First-principles data

compound & space group & method & result \\
\hline
Y$_4$CrOS$_6$ & No. 31 & r2SCAN meta-GGA & electron occupation of the 4d subshell per yttrium atom 1.4; mean energy of the filled yttrium 4d states measured from the valence band edge -4.08 eV; electron occupation of the 3d subshell per chromium atom 4.7; mean energy of the filled chromium 3d states measured from the valence band edge -2.29 eV; electron occupation of the 2p subshell per oxygen atom 4.9; mean energy of the filled oxygen 2p states measured from the valence band edge -5.19 eV \\
Zn$_4$Ga$_2$Al & No. 166 & r2SCAN meta-GGA & maximum ρλ over the transport axes 8.46 ×10⁻¹⁶ Ω m² \\